(100) Ta$_2$RuPt surface (No. 139), t$_{film}$ = 8.1 Å by r2SCAN+D3(BJ)-ATM+SOC -> near-Fermi-level density of states (DOS, window half-width ≈ 0.2 eV) 0.952 states/eV per atom
AuSb2S2 (P21/m) by HISS -> near-Fermi-level density of states (DOS, window half-width ≈ 0.2 eV) 0.139 states/eV per atom
Hf$_5$Fe$_4$Zn (No. 123) by SG4 (remark: doubtful) -> near-Fermi-level density of states (DOS, window half-width ≈ 0.2 eV) 0.457 states/eV per atom
(110) V$_2$In surface (No. 139), t$_{film}$ = 4.5 Å by optB88-vdW -> near-Fermi-level density of states (DOS, window half-width ≈ 0.2 eV) 1.171 states/eV per atom
MgTi5 (P-6m2), (11-20) surface, 7.3 Å film by DFT-HSE06 -> near-Fermi-level density of states (DOS, window half-width ≈ 0.2 eV) 0.625 states/eV per atom
(010) TaW$_3$ surface (No. 71), t$_{film}$ = 9.0 Å by DFT-r2SCAN -> near-Fermi-level density of states (DOS, window half-width ≈ 0.2 eV) 0.644 states/eV per atom
(110) TaCo$_4$Al$_5$ surface (No. 123), t$_{film}$ = 6.0 Å by mBEEF -> near-Fermi-level density of states (DOS, window half-width ≈ 0.2 eV) 0.824 states/eV per atom
Pd6ZnSi (I4/mmm) by rev-vdW-DF2 -> near-Fermi-level density of states (DOS, window half-width ≈ 0.2 eV) 0.460 states/eV per atom
(110) Hf$_5$MoRu$_4$ surface (No. 123), t$_{film}$ = 6.8 Å by DFT-HSE06 (remark: doubtful) -> near-Fermi-level density of states (DOS, window half-width ≈ 0.2 eV) 0.584 states/eV per atom
NbAsSe5 (P21/m), sheet, 1 layer by r2SCAN+D3(BJ) -> near-Fermi-level density of states (DOS, window half-width ≈ 0.2 eV) 0.362 states/eV per atom
TiPdAl (P63/mmc) by DFT-PBEsol -> near-Fermi-level density of states (DOS, window half-width ≈ 0.2 eV) 0.714 states/eV per atom
(001) Sc$_4$BBi$_2$ surface (No. 139), t$_{film}$ = 22.4 Å by DFT-r2SCAN -> near-Fermi-level density of states (DOS, window half-width ≈ 0.2 eV) 0.722 states/eV per atom
BaSnBi$_2$, (001) slab, thickness t ≈ 9 Å (ordered-cell indices) by DFT-HSE06 -> near-Fermi-level density of states (DOS, window half-width ≈ 0.2 eV) 0.433 states/eV per atom
(11-20) TiAuAl surface (No. 194), t$_{film}$ = 8.8 Å by DFT-r2SCAN -> near-Fermi-level density of states (DOS, window half-width ≈ 0.2 eV) 1.011 states/eV per atom
(110) PtAg$_2$Cu$_3$ surface (No. 47), t$_{film}$ = 4.4 Å by DFT-PBEsol (remark: doubtful) -> near-Fermi-level density of states (DOS, window half-width ≈ 0.2 eV) 0.337 states/eV per atom
(110) BaHg$_2$ surface (No. 74), t$_{film}$ = 6.5 Å by BEEF-vdW -> near-Fermi-level density of states (DOS, window half-width ≈ 0.2 eV) 0.923 states/eV per atom
HfTi$_2$Te$_6$ (No. 162) by HISS -> near-Fermi-level density of states (DOS, window half-width ≈ 0.2 eV) 0.177 states/eV per atom
(110) Y$_3$Cu surface (No. 123), t$_{film}$ = 9.8 Å by r2SCAN+SOC -> near-Fermi-level density of states (DOS, window half-width ≈ 0.2 eV) 1.511 states/eV per atom
(10-10) Sr$_2$Ni$_3$ surface (No. 164), t$_{film}$ = 10.5 Å by DFT-PBEsol (remark: doubtful: the cells may be in different spin or electronic states, so their differences needn't come from the stated change) -> near-Fermi-level density of states (DOS, window half-width ≈ 0.2 eV) 1.219 states/eV per atom
(001) Ir$_6$CoGa$_5$ surface (No. 71), t$_{film}$ = 12.7 Å by DFT-r2SCAN -> near-Fermi-level density of states (DOS, window half-width ≈ 0.2 eV) 0.334 states/eV per atom, electron spin polarization in an energy window around E$_F$ -1.83 %, maximum spin magnetic moment on a single atom 2.201 μB
(100) CrIr$_2$Rh surface (No. 139), t$_{film}$ = 7.5 Å by DFT-r2SCAN -> near-Fermi-level density of states (DOS, window half-width ≈ 0.2 eV) 1.181 states/eV per atom, electron spin polarization in an energy window around E$_F$ 15.63 %, maximum spin magnetic moment on a single atom 3.127 μB
(110) AuGa surface (No. 62), t$_{film}$ = 6.2 Å by DFT (LDA) -> near-Fermi-level density of states (DOS, window half-width ≈ 0.2 eV) 0.282 states/eV per atom
orthorhombic CMoN2Nb3 (100) (Immm, no. 71), 6.5 Å film by HISS -> near-Fermi-level density of states (DOS, window half-width ≈ 0.2 eV) 0.354 states/eV per atom
(100) CoAu$_3$Cu$_2$Sn$_6$ surface (No. 12), t$_{film}$ = 19.4 Å by r2SCAN+rVV10 -> near-Fermi-level density of states (DOS, window half-width ≈ 0.2 eV) 0.441 states/eV per atom